HISS gives an As dangling bond (backed by one Al, one Ga and one In) with added F near the interface of Al2O3 on As-terminated In0.5Ga0.5As(001) (bottom As-terminated (001) In₀.₅Ga₀.₅As/Al₂O₃ interface #2, site 0.8 Å into In₀.₅Ga₀.₅As) (remark: one site in one model; a lower structure may be missing; the passivant doesn't stay bonded at the defect; the defect moves or rebonds away from this site; the same calculation in HSE06 missed its lab check) a transition level above valence band of In0.5Ga0.5As (-1/-2) of 0.56 eV.